Computed values

At the r2SCAN+rVV10 level, (0001)-oriented wurtzite Zn0.67Mg0.33O between shorted (110)-oriented tungsten electrodes (8 cation planes, ordered alloy with the minority cation along zigzag chains, strained bcc W electrodes (film lattice), single ferroelectric domain) (remark: not checked against measurements; the electrode is strained by up to 5.7%; an interface reacted; carriers spilled into the film in r2SCAN+rVV10, so barriers and fields reflect a pinned band edge, not the interface) shows an internal electric field along the film normal (positive along the polarization) of 3.8 MV/cm.

At the r2SCAN ΔSCF on r2SCAN+rVV10 geometries level, a C atom (in C9H24N3Zr; bonded to 3 H and C; one of 3 alike) of the adsorbed product of the step O-H* + Zr(NEtMe)4 → O-Zr(NEtMe)3* + HNEtMe on hydroxyl-terminated hexagonal La2O3(0001) with a surface OH density of 10.0 nm⁻² (at a coverage of 0.83/nm²) (remark: its lab check passed, but had no case like this; one of several forms of this termination; the surface is metastable, as it has a lower form; the product may have lower forms; a little less sure, as it converged slowly) shows a C 1s BE (vs. E_vac of the adsorbate-free surface, one-point calibration to experiment) of 288.84 eV.

According to PBEsol, Co [P6_3/mmc, no. 194] ([0001] tensile test at a constant confining pressure of 8 GPa, other stresses relaxed, stress and strain measured from the hydrostatically compressed state) (remark: past the first instability in PBEsol) has a true stress at 27.5% tensile strain of 48.4 GPa, a true stress at 30% tensile strain of 48.3 GPa, a true stress at 32.5% tensile strain of 48.2 GPa, a true stress at 35% tensile strain of 47.8 GPa and a true stress at 37.5% tensile strain of 47.2 GPa.

At the r2SCAN+rVV10//rev-vdW-DF2 level, the dissociation of adsorbed Ni(CO)4 into adsorbed Ni(CO)3 and CO on Si-terminated NiSi2(111) with 7.8 preadsorbed Cl atoms per nm² (slab area 1.15 × 10⁻¹⁴ cm² per cell) (remark: the same calculation in rev-vdW-DF2 missed its lab check on clean surfaces' barriers; no saddle was found on the path) shows a top of the proposed energy profile, referenced to the adsorbed reactant of 1.48 eV, a top of the proposed energy profile, with the gas-phase reactant as the zero of energy of 1.13 eV and a coverage-induced shift of the proposed path's energy maximum (vs. clean surface, gas-phase reference) of 1.14 eV.

At the r2SCAN+rVV10 with HSE06 band edges level, a Cl dopant on a Se site in rocksalt PbSe (optimal growth conditions for doping, Cl at -2.19 eV and Se at -1.33 eV on a chemical-potential scale where the pure elements are 0) (remark: not checked against measurements) shows an E_f(q = +1, EF = E_VBM) of -0.41 eV and an E_form (EF at midgap) of -0.05 eV.

According to rev-vdW-DF2, Ni_ads on free-standing monolayer penta-PdS2 (remark: such values missed their lab check) has an acceptor ionization energy (0/-1) of 1.09 eV, a trap depth Ec − Et (0/-1) of 0.21 eV and a Fermi-level position of the 0/-1 charge-state transition, with the vacuum level as zero of -4.69 eV.

At the r2SCAN level, an extra Ar atom in amorphous MoN (mean over cells) (remark: not checked against measurements; the glass itself settled at a site, which makes this unsure; a most stable site has a host atom moved to another place, and a lower one may have been missed; a site's energy may be too low, if the glass itself settled; a learned potential made the glass) shows a zero-point correction to the solution energy at the most stable site (from Ar gas) of 0.04 eV.

According to transition-state theory on RPBE//r2SCAN+rVV10, the reaction O-Si(OEt)3* + H2O → O-Si(OH)(OEt)2* + EtOH (co-reactant's ligand exchange; following O-H* + Si(OEt)4 → O-Si(OEt)3* + EtOH; the grafted Si is bonded to one O of the surface) on hydroxylated Al2O3(0001) of the α phase, with 15.3 bridging OH groups per nm² (simulation box cross-sectional area: 1.37 nm2) (remark: r2SCAN+rVV10 missed its lab check on barriers) has a log10 of the reaction rate per free site (s⁻¹) from the gas phase at 1 Torr and 100 °C of -23.2, a log10 of the reaction rate per free site (s⁻¹) from the gas phase at 1 Torr and 200 °C of -18.1, a log10 of the reaction rate per free site (s⁻¹) from the gas phase at 1 Torr and 300 °C of -14.8 and a log10 of the reaction rate per free site (s⁻¹) from the gas phase at 1 Torr and 400 °C of -12.5.

According to RPBE on rescaled r2SCAN geometries, a freestanding 0.47-nm-thick (110)-oriented thin film of TaC [Fm-3m, no. 225] (3 atomic layers thick, [001] transport direction, T = 300 K) (remark: not checked against measurements) has a width-normalised Sharvin conductance GSh/W of 3.68 G₀/nm, a ballistic conductance per unit cross-sectional area of 0.598 ×10¹⁵ S/m², a ratio of ballistic conductance per cross-sectional area to that of the bulk of 0.644, a conductivity relative to bulk at the same constant relaxation time of 0.279 and a majority-spin fraction of the ballistic conductance of 48 %.

At the B3LYP-D4/C-PCM level, the aqueous cleavage of the Si-H bond of SiH(GeH3)(OH)-H (a cluster model of SiGe) by HF (3 further explicit waters, etchant at 1 mol/L, associative path) (remark: this method missed its lab check) shows an increase in Gibbs energy at 25 °C across the pair of points setting the barrier in ωB97M-V of 77.6 kJ mol⁻¹.

According to HSE06-D3(BJ) on r2SCAN+rVV10 geometries, one Se atom on free-standing monolayer H-phase WS2 with the closest cross-face pair of S vacancies (at its landing site) has a calculated electronic bandgap at the Gamma point (periodic sheet, 79 atoms) of 1.93 eV.

At the PBEsol level, a single Ti adatom on 1L h-BN (remark: the same calculation in r2SCAN+rVV10 missed its lab check on metal adatoms) shows an adatom adsorption energy, E_ads = E(slab+atom) − E(slab) − E(atom) of -1.124 eV.

At the HSE06 on r2SCAN geometries level, an H atom (of a hydroxyl; nearest O at 0.985 and 1.82 Å; its O has Ga at 1.95 Å (which has 5 O), In at 2.21 Å (5 O)) at interstitial H (charge -1; as a hydroxyl; nearest metals Ga at 2.4 Å, Ga at 2.6 Å, In at 2.6 Å, Ga at 2.7 Å and In at 3.0 Å) in amorphous In-Ga oxide (In:Ga = 1:2) (remark: such values missed their lab check, which had only other elements; a learned potential made the glass; metals trap two of the electrons, and in HSE06 such forms are almost never as stable as charge +1) shows a ²H C_Q of 0.232 MHz and a ηQ of 0.05.

According to PBEsol on HSE06 geometries, an In dopant on a Ga site neighboring a vacancy on the Ga sublattice in wurtzite GaN [P6_3mc, no. 186] (charge -1, spin 1, about Cs symmetry, nucleus: Ga with 4 N at 1.92 to 1.95 Å, 1.93 Å from the atom with the most spin, mean of 2 alike) has a net spin within the atom's Voronoi cell of 0.001 electrons.

According to LAK on r2SCAN+rVV10 geometries, 2H-WSe2 (P63/mmc) with F on 1% of the Se sites (3.2×10²⁰ cm⁻³) (bulk layered crystal, periodic array of neutral dopants, at the undoped r2SCAN+rVV10 lattice, site symmetry m, no spin-orbit coupling) (remark: not checked against measurements; another form is close in energy, and other methods may prefer it; one dopant per cell can't show mixed charge states) has a number of free charge carriers in the host bands per impurity atom of 0.00.

According to r2SCAN+rVV10, a 5-atom Ni cluster on bare rutile TiO2(110) (lowest heaped or upright form) (remark: depends on the slab's thickness) has a d_min(Ni-Ni) in the cluster of 2.28 Å, a shortest interatomic distance to O in the surface of 1.96 Å, a total Bader charge of the cluster of 1.50 e, a Hirshfeld-partitioned net spin moment on the supported cluster of 1.4 μ_B and an E_adh (vs. isolated cluster at its as-adsorbed geometry, positive if bound) of 6.49 eV.

At the PBEsol on HSE06 geometries level, Si on the Hf site neighboring a Ti dopant on a Hf site in zircon-type HfSiO4 (charge +1, spin 1/2, about C1 symmetry, nucleus: O with 1 Si at 1.64 Å and 2 Hf at 2.14 to 2.24 Å, 2.54 Å from the atom with the most spin) shows a ¹⁷O A_iso of -11.4 MHz, an electron–nuclear dipolar coupling constant T for ¹⁷O (A∥ = A_iso + 2T) of -18.1 MHz and a net spin within the atom's Voronoi cell of 0.113 electrons.

According to RPBE//rev-vdW-DF2, BOC(CH3)(CHC(CH3)(O)) adsorbed on the Pt (111) facet (remark: the same calculation in rev-vdW-DF2 missed its lab check) has a formation energy (gas-phase reference states: BH3, H2O, CH4, H2) of 4.55 eV.

At the HSE06 ΔSCF on r2SCAN+rVV10 geometries level, a surface N atom (bonded to 2 Si, and to Ta of the adsorbate; 0.1 Å below the adsorbate-free surface's top heavy atom) beside reacted Ta(NMe2)5 (split into C8H23N4Ta (on N and Si), H (on N) and C2H6N (on Si)) on bare β-Si3N4(0001) (coverage 0.67 per nm²) (remark: its lab check passed, but had no case like this; the surface is metastable, as it has a lower form; other products may be lower) shows a N 1s BE (vs. E_vac of the adsorbate-free surface, one-point calibration to experiment) of 402.13 eV and a N 1s BE shift from the substrate signal of -0.52 eV.

At the r2SCAN level, Mo_Al at the NiAl(110)/α-quartz SiO2(0001) coincidence interface with O-terminated SiO2 (one solute atom per 1.74 nm², with SiO2 strained 2.9% and 0.8% to fit a 15:8 surface-cell match at 30° rotation) (remark: not checked against measurements; an idealized interface, with no sites tried inside the SiO2; the partner has distorted; the conductor would break within itself first; the fracture surfaces are metastable; the bare oxygen-rich face may have a lower form) shows an E_seg^FS, substitutional solute from bulk NiAl to the NiAl fracture surface (negative = bound) of -0.70 eV.

At the HISS level, a C dopant on an O site neighboring a Sn dopant on a Hf site in monoclinic HfO2 (on O bonded to 3 Hf at 2.08 Å on average, magnetization 1 μB per cell at charge +3 and 0 μB per cell at charge +2) (remark: it has rearranged away from the named sites; one charge is never the lowest (negative U); this method missed its lab check) shows a trap level Et − Ev (+3/+2) of 2.63 eV and a trap depth Ec − Et (+3/+2) of 3.95 eV.

According to RPBE on r2SCAN geometries, interstitial Pd in V2AlC [P63/mmc] (remark: not checked against measurements) has a dissolution energy of Pd, referenced to bulk Pd of 1.91 eV.

According to r2SCAN with semicore states, a Zn atom (bonded to 4 O at 1.95 to 2.04 Å) in non-crystalline In-Zn oxide of metal composition In:Zn = 1:3 (sample 7, generated by quenching, no defect introduced) (remark: such values missed their lab check; a learned potential made the glass) has an electric quadrupole interaction constant C_Q(⁶⁷Zn) of 18.7 MHz.

According to PBEsol (partly with r2SCAN force constants) + T-matrix and Boltzmann transport, a Cu dopant on a Zn site in wurtzite ZnO (q = +1, S = 2/2, without phonon–carrier scattering, n_def = 1×10²⁰ cm⁻³) (remark: the same calculation in r2SCAN missed its lab check on dopants that give free carriers; the defect's scattering is probably a little low; leaves out scattering by the defect's spin or reorientation; the change in the bonds probably reaches beyond the atoms calculated; from a small supercell, whose images affect the defect strongly; the longest shear waves are probably too slow; sensitive to a small gap between the defect's levels) has a mode-averaged phonon-defect scattering rate at ν = 0.5 THz of 0.053 ns⁻¹ and a mode-averaged phonon-defect scattering rate at ν = 1 THz of 0.83 ns⁻¹.